At the DFT (PBEsol) level, a (010) slab of Ag2GeTe3 (space group Cc) (20.0 Å film) shows an IP of 4.81 eV.
At the HSEsol level, a (100) slab of Sn2ZnY (space group P4/nmm) (4.3 Å film) shows a vacuum work function of 4.24 eV.
According to r2SCAN meta-GGA, a (100) slab of ordered Ca3Ga0.5Al0.5 (space group I4/mmm) (10.5 Å film) has a surface energy of 0.59 J/m2.
According to DFT (PBEsol), a (100) slab of CrB-type scandium monosilicide (space group Cmcm) (4.0 Å film) has a surface energy of 1.98 J/m2.
At the BEEF-vdW level, Cu2I3 (space group Cc) shows a near-Fermi-level density of states (DOS, window half-width ≈ 0.2 eV) of 0.879 states/eV per atom.
At the r²SCAN+SOC level, gallium replacing arsenic in Ti2As (space group Pnma) (1 in 8) shows a near-Fermi-level density of states (DOS, window half-width ≈ 0.4 eV) of 0.852 states/eV per atom.
At the DFT (PBEsol) level, a neutral hafnium vacancy defect (site 3 of 3) in Nb3TaHf3C7 (space group Cm) (42-atom cell, from the pure elements) shows an E_f of 6.89 eV.
At the r²SCAN+D3(BJ) level, a sheet of WMoS2Se2 (space group Pmc21) (1 layer) shows a CBM effective mass of 0.40 m₀.
At the r2SCAN meta-GGA level, the (001) surface of VNbO4 (space group P2/c) (5.0 Å film) shows an IP of 4.92 eV.
According to PBEsol+D3(BJ)-ATM, the (100) surface of Np2Rh2In (space group P4/mbm) (11.2 Å film) has a vacuum work function of 3.34 eV.
According to rSCAN, a neutral aluminum vacancy defect (11-fold site) in Al5FeSc (space group P4/mmm) (28-atom cell, from the pure elements) (remark: doubtful: it includes the strain energy of another functional's geometry) has an E_f of 2.59 eV.
At the HSE06 hybrid DFT level, Rh2SrB2 (space group Fddd) shows a near-Fermi-level density of states (DOS, window half-width ≈ 0.4 eV) of 0.139 states/eV per atom.